First-principles data

amorphous TiO$_2$ surface with an OH density of 4.1 nm⁻², reaction C5H7O2* + H2O → Hacac + OH* at a full inhibitor layer of acetylacetone (enol) (bound by Hacac + OH* → C5H7O2* + H2O; 2.0 per nm²), 1.46 nm² periodic slab, gas held at 10 Pa; transition-state theory on r²SCAN+rVV10 (remark: this method missed its lab check on layers' densities and losses; one patch of a glass that a learned potential made; the loss may only thin the layer); log10 of the net rate per site in s⁻¹, ignoring competing reactions (150 °C): -2.2; log10 of the net rate per site in s⁻¹, ignoring competing reactions (250 °C): -0.6; log10 of the net rate per site in s⁻¹, ignoring competing reactions (350 °C): 0.1; log10 of the net rate per site in s⁻¹, ignoring competing reactions (450 °C): 0.3
clean (0001) facet of Ru, reaction [C4H9S]* + AlMe3 → Me* + [C4H9S]AlMe2 (AlMe3 = trimethylaluminium) at a full inhibitor layer of butanethiol (bound by BuSH → C4H9S* + ½ H2; 5.7 per nm²), 1.57 nm² periodic slab, gas held at 10 Pa; transition-state theory on optB88-vdW//r²SCAN+rVV10 (remark: not checked against measurements; from a constrained structure, not a true saddle; the top may be a constrained point on the way into the layer; with estimated vibrations); log10 of the net rate per site in s⁻¹, ignoring competing reactions (150 °C): -20.0; log10 of the net rate per site in s⁻¹, ignoring competing reactions (250 °C): -16.1; log10 of the net rate per site in s⁻¹, ignoring competing reactions (350 °C): -13.4
NH$_2$/NH-terminated amorphous Si$_3$N$_4$ (4.3 NH$_2$/nm², 4.3 NH/nm²), reaction N-H* + Ru(EtCp)(dmpd) → N-Ru(EtCp)* + Hdmpd (Ru(EtCp)(dmpd) = (2,4-dimethylpentadienyl)(ethylcyclopentadienyl)ruthenium) at a full inhibitor layer of acetylacetone (enol) (bound by Hacac + NH2* → C5H7O2* + NH3; 3.4 per nm²), 1.16 nm² periodic slab, gas held at 10 Pa; transition-state theory on rev-vdW-DF2//r²SCAN+rVV10 (remark: not checked against measurements; from a constrained structure, not a true saddle; its edge-sharing tetrahedra may be unusually reactive; one patch of a glass that a learned potential made; other bonds change too; the final products' energy is unknown; the slab has a lower form; with estimated vibrations); log10 of the net rate per site in s⁻¹, ignoring competing reactions (150 °C): -65.9; log10 of the net rate per site in s⁻¹, ignoring competing reactions (250 °C): -53.4; log10 of the net rate per site in s⁻¹, ignoring competing reactions (350 °C): -45.0
clean (110) facet of W, reaction [S]* + HfCpCl3 → Cl* + [S]Hf(C5H5)Cl2* (HfCpCl3 = trichloro(cyclopentadienyl)hafnium) at a full inhibitor layer of butanethiol (bound by BuSH → C4H9* + S* + ½ H2; 2.7 per nm²), 1.48 nm² periodic slab, gas held at 10 Pa; transition-state theory on rev-vdW-DF2//r²SCAN+rVV10 (remark: not checked against measurements; an unconfirmed saddle; the product can fall back, so it assumes a further step that takes 1 s; the separated products may be too high; the top may be a constrained point on the way into the layer; with estimated vibrations); log10 of the net rate per site in s⁻¹, ignoring competing reactions (150 °C): -12.8; log10 of the net rate per site in s⁻¹, ignoring competing reactions (250 °C): -13.2; log10 of the net rate per site in s⁻¹, ignoring competing reactions (350 °C): -13.4
amorphous Al$_2$O$_3$ surface with an OH density of 7.2 nm⁻², reaction O-[C3H9Si]* + MoCp2H2 → O-MoH(C5H5)2* + [C3H9Si]H (MoCp2H2 = bis(cyclopentadienyl)dihydridomolybdenum) at a full inhibitor layer of (dimethylamino)trimethylsilane (bound by SiMe3(NMe2) + H* → SiC3H9* + C2H7N; 2.7 per nm²), less one molecule per cell,, 1.11 nm² periodic slab, gas held at 10 Pa; transition-state theory on ωB97M-V//r²SCAN+rVV10 (remark: not checked against measurements; from a constrained structure, not a true saddle; one patch of a glass that a learned potential made; the slab has a lower form; with estimated vibrations); log10 of the net rate per site in s⁻¹, ignoring competing reactions (150 °C): -32.3; log10 of the net rate per site in s⁻¹, ignoring competing reactions (250 °C): -26.3; log10 of the net rate per site in s⁻¹, ignoring competing reactions (350 °C): -22.2
clean (111) facet of Cu, reaction [C2H5O]* + Hf(NEtMe)4 → NEtMe* + [C2H5O]Hf(NEtMe)3 (Hf(NEtMe)4 = tetrakis(ethylmethylamido)hafnium) at a full inhibitor layer of ethanol (bound by EtOH → C2H5O* + ½ H2; 4.7 per nm²), 1.48 nm² periodic slab, gas held at 10 Pa; transition-state theory on optB88-vdW//r²SCAN+rVV10 (remark: not checked against measurements; a surface atom is drawn up, over an unknown barrier; from a constrained structure, not a true saddle; with estimated vibrations); log10 of the net rate per site in s⁻¹, ignoring competing reactions (150 °C): -5.7; log10 of the net rate per site in s⁻¹, ignoring competing reactions (250 °C): -4.3; log10 of the net rate per site in s⁻¹, ignoring competing reactions (350 °C): -3.8
clean TiN(100) surface, reaction AlMe2(OiPr) → AlMe2* + OiPr* (AlMe2(OiPr) = isopropoxodimethylaluminium), 1.16 nm² periodic slab, gas held at 10 Pa; transition-state theory on r²SCAN+rVV10 (remark: this method missed its lab check on sticking probabilities; a structure isn't fully relaxed; the product can fall back, so it assumes a further step that takes 1 s; with estimated vibrations); log10 of the net rate per site in s⁻¹, ignoring competing reactions (150 °C): -17.9; log10 of the net rate per site in s⁻¹, ignoring competing reactions (250 °C): -14.6; log10 of the net rate per site in s⁻¹, ignoring competing reactions (350 °C): -12.4; log10 of the net rate per site in s⁻¹, ignoring competing reactions (450 °C): -10.8
amorphous SiO$_2$ surface with an OH density of 4.1 nm⁻², reaction iPrOH → OiPr* + H* (by O-H scission, opening one of the surface's Si-O bonds; iPrOH = isopropanol), 1.45 nm² periodic slab, gas held at 10 Pa; transition-state theory on rev-vdW-DF2//r²SCAN+rVV10 (remark: this method missed its lab check on sticking probabilities; a higher saddle may lie on the way; a lower path may exist; one patch of a glass that a learned potential made; the product can fall back, so it assumes a further step that takes 1 s; the slab has a lower form; with estimated vibrations); log10 of the net rate per site in s⁻¹, ignoring competing reactions (150 °C): -4.5; log10 of the net rate per site in s⁻¹, ignoring competing reactions (250 °C): -5.9; log10 of the net rate per site in s⁻¹, ignoring competing reactions (350 °C): -7.1; log10 of the net rate per site in s⁻¹, ignoring competing reactions (450 °C): -7.9
clean (0001) facet of Co, reaction Hf(NMe2)4 → Hf(NMe2)3* + NMe2* (Hf(NMe2)4 = tetrakis(dimethylamido)hafnium) at a full inhibitor layer of acetylacetone (enol) (bound by Hacac → C5H7O2* + ½ H2; 2.7 per nm²), 1.47 nm² periodic slab, gas held at 10 Pa; transition-state theory on rev-vdW-DF2//r²SCAN+rVV10 (remark: not checked against measurements; a structure isn't fully relaxed; from a constrained structure, not a true saddle; the final products' energy is unknown; with estimated vibrations); log10 of the net rate per site in s⁻¹, ignoring competing reactions (150 °C): -43.9; log10 of the net rate per site in s⁻¹, ignoring competing reactions (250 °C): -36.6; log10 of the net rate per site in s⁻¹, ignoring competing reactions (350 °C): -31.5
amorphous HfO2 with 6.7 OH per nm², reaction SiMe2(NMe2)2 → SiMe2(NMe2)* + NMe2* (SiMe2(NMe2)2 = bis(dimethylamino)dimethylsilane), 1.19 nm² cell, gas at 10 Pa; transition-state theory on r²SCAN+rVV10 (remark: this method missed its lab check on sticking probabilities; one patch of a glass that a learned potential made; other bonds change too; the product can fall back, so it assumes a further step that takes 1 s; with estimated vibrations); log10 of the net rate per site in s⁻¹, ignoring competing reactions (150 °C): -8.6; log10 of the net rate per site in s⁻¹, ignoring competing reactions (250 °C): -10.3; log10 of the net rate per site in s⁻¹, ignoring competing reactions (350 °C): -11.6; log10 of the net rate per site in s⁻¹, ignoring competing reactions (450 °C): -12.4
bare Mo(110), reaction MoCl5 → MoCl4* + Cl* at a full inhibitor layer of acetylacetone (enol) (bound by Hacac → C5H7O2* + ½ H2; 3.3 per nm²), 1.54 nm² cell, gas at 10 Pa; transition-state theory on optB88-vdW//r²SCAN+rVV10 (remark: not checked against measurements; a product has no bond to the surface, and might desorb; each molecule is taken to wait as the bound ion; from a constrained structure, not a true saddle; the adsorbed precursor is ionized, so this holds only at about one per cell; the product can fall back, so it assumes a further step that takes 1 s; the top may be a constrained point on the way into the layer; with estimated vibrations); log10 of the net rate per site in s⁻¹, ignoring competing reactions (250 °C): -6.7; log10 of the net rate per site in s⁻¹, ignoring competing reactions (400 °C): -6.6; log10 of the net rate per site in s⁻¹, ignoring competing reactions (550 °C): -7.9
hydroxylated monoclinic ZrO2(-111), with 4.5 bridging OH per nm², reaction [C4H8O]H* + MoO2Cl2 → [C4H8O]MoO2Cl* + HCl at a full inhibitor layer of butanal (bound by butanal + H* → C4H9O*; 3.0 per nm²), 1.33 nm² cell, gas at 10 Pa; transition-state theory on r²SCAN+rVV10 (remark: not checked against measurements; with estimated vibrations); log10 of the net rate per site in s⁻¹, ignoring competing reactions (250 °C): 4.2; log10 of the net rate per site in s⁻¹, ignoring competing reactions (400 °C): 4.2; log10 of the net rate per site in s⁻¹, ignoring competing reactions (550 °C): 4.1
Si(100)-2×1:H, with a single H on every dimer atom, reaction Si-H* + Si2H6 → Si-SiH3* + SiH4, 1.18 nm² periodic slab, gas held at 10 Pa; transition-state theory on r²SCAN+rVV10 (remark: this method missed its lab check on sticking probabilities); log10 of the net rate per site in s⁻¹, ignoring competing reactions (150 °C): -21.1; log10 of the net rate per site in s⁻¹, ignoring competing reactions (250 °C): -16.9; log10 of the net rate per site in s⁻¹, ignoring competing reactions (350 °C): -14.0; log10 of the net rate per site in s⁻¹, ignoring competing reactions (450 °C): -11.9
amorphous Ta$_2$O$_5$ surface with an OH density of 4.7 nm⁻², reaction O-H* + MoO2Cl2 → O-MoO2Cl* + HCl, 1.27 nm² periodic slab, gas held at 10 Pa; transition-state theory on optB88-vdW//r²SCAN+rVV10 (remark: r2SCAN+rVV10 missed its lab check on sticking probabilities; a higher saddle may lie on the way; a lower path may exist; a proton moves first, over the path's highest saddle; includes a surface proton's move; one patch of a glass that a learned potential made; other bonds change too; the slab has a lower form; with estimated vibrations); log10 of the net rate per site in s⁻¹, ignoring competing reactions (150 °C): 4.3; log10 of the net rate per site in s⁻¹, ignoring competing reactions (250 °C): 4.2; log10 of the net rate per site in s⁻¹, ignoring competing reactions (350 °C): 4.2; log10 of the net rate per site in s⁻¹, ignoring competing reactions (450 °C): 4.1
AlN(0001) with 3/4 ML NH$_2$ and 1/4 ML NH$_3$ on the top-layer Al atoms, reaction N-H* + Hf(MeCp)2Me(OMe) → N-Hf(MeCp)2(OMe)* + CH4 (Hf(MeCp)2Me(OMe) = methoxo(methyl)bis(methylcyclopentadienyl)hafnium), 1.00 nm² periodic slab, gas held at 10 Pa; transition-state theory on rev-vdW-DF2//r²SCAN+rVV10 (remark: this method missed its lab check on sticking probabilities; an approximate top, which may be no true saddle; the polar slab has an unscreened field; the saddle may be that of another motion); log10 of the net rate per site in s⁻¹, ignoring competing reactions (150 °C): -19.3; log10 of the net rate per site in s⁻¹, ignoring competing reactions (250 °C): -16.1; log10 of the net rate per site in s⁻¹, ignoring competing reactions (350 °C): -14.0; log10 of the net rate per site in s⁻¹, ignoring competing reactions (450 °C): -12.4